## hexagonal Ti5Sn3As (P6_3/mcm)
r2SCAN results
ε2 at 0.5 eV excluding the intraband (Drude) term: 49
ε2 at 0.75 eV excluding the intraband (Drude) term: 37
ε2 at 1 eV excluding the intraband (Drude) term: 32
ε2 at 1.25 eV excluding the intraband (Drude) term: 30
ε2 at 1.5 eV excluding the intraband (Drude) term: 23
ε2 at 2 eV excluding the intraband (Drude) term: 16